DFT results

Compound & Space group & Theory & Remark & Formation energy [eV/atom] \\
\hline
ordered Hf0.5Zr0.5N & #123 & SCAN & doubtful: it includes the strain energy of another functional's geometry & -2.0 \\